* HfTiCu3 (P4/nmm): r2SCAN meta-GGA electrons outside the atoms per formula unit 0.09